Calculated properties

C_Si near the SiO₂/4H-SiC polar-face interfaces (model 3), site bonded to 3 C + 1 O, 0.8 Å into 4H-SiC from interface 1 on its Si face (0001) against SiO₂ by hybrid DFT (HSE06) (remark: one site in one model; this method missed its lab check) → transition level above valence band of amorphous SiO2 (-1/-2) 5.53 eV, transition level below conduction band of amorphous SiO2 (-1/-2) 1.95 eV